Li3Tl3PdO8 [R-3m]
functional: r²SCAN+SOC
valence-band split-off energy: 0.087 eV
VB spin splitting: 0.00 meV
valence-band spin-splitting constant: 0.00 eV Å
spin-splitting energy ΔE (CB): 0.00 meV
spin-splitting parameter α of the conduction band: 0.00 eV Å

Ba5OSe4 [I4]
functional: r²SCAN+SOC
valence-band split-off energy: 0.35 eV
VB spin splitting: 0.00 meV
spin-splitting energy ΔE (CB): 0.00 meV